| compound | space group | system | method | remark | result |
|---|---|---|---|---|---|
| GaP | Fm-3m | on the lattice of InP | GGA-PBEsol | - | density of states within about 0.2 eV of the Fermi energy 0.669 states/eV per atom; avg. Fermi velocity v$_F$ 7.474 10⁵ m/s |
| SbB$_3$N$_4$ | Pmm2, no. 25 | using the AlB$_3$N$_4$ cell parameters | DFT-LDA | - | density of states within about 0.2 eV of the Fermi energy 0.342 states/eV per atom |
| GeSiCSn | R3m, no. 160 | under uniaxial strain of -1% in the [0001] direction | DFT-LDA | - | density of states within about 0.2 eV of the Fermi energy 0.027 states/eV per atom; energy relative to the unstrained structure 1.291 meV per atom; stress along the uniaxial loading direction (positive for tension) -2.379 GPa |
| CdMnO2 | R-3m | - | GGA-PBE | doubtful | density of states within about 0.2 eV of the Fermi energy 0.167 states/eV per atom; spin polarization near the Fermi level 84.50 % |